[SG4] TiS (titanium monosulphide) (P-6m2, no. 187), Sc substitutional on Ti, substitution level 1/18: density of states within about 0.4 eV of the Fermi level = 0.451 states/eV per atom
[vdW-DF3-opt2] BaMg2 (P63/mmc), neutral Mg vacancy (6-fold site), 36-atom cell: density of states within about 0.4 eV of the Fermi level = 0.878 states/eV per atom
[DFT-HSE06] Ca2Pd9Bi (P4/mmm, no. 123), Zn substitutional on Pd (site 1 of 4), substitution level 1/18: density of states within about 0.4 eV of the Fermi level = 0.317 states/eV per atom
[DFT-HSE06] Fr2AgF6 (Fm-3m), neutral Ag vacancy, 36-atom cell (remark: doubtful: the average over energy may be far from the value at the Fermi level itself, and can even change the other way): density of states within about 0.4 eV of the Fermi level = 1.196 states/eV per atom
[TM] LaPd2Al4Si (P4/nmm, no. 129): density of states within about 0.4 eV of the Fermi level = 0.358 states/eV per atom
[DFT-r2SCAN] SrCu2O3 (Cmmm, no. 65), P substitutional on O (6-fold site), substitution level 1/18: density of states within about 0.4 eV of the Fermi level = 0.313 states/eV per atom
[HISS] La2RhAl4Ge2 (C2/m, no. 12), neutral La antisite on the Al site, calculated in a cell of 36 atoms: density of states within about 0.4 eV of the Fermi level = 0.308 states/eV per atom
[DFT-HSE06] HfTi2VN4 (P4mm), neutral N vacancy (next to 4 Hf, 1 Ti and 1 V), 32-atom cell: density of states within about 0.4 eV of the Fermi level = 0.407 states/eV per atom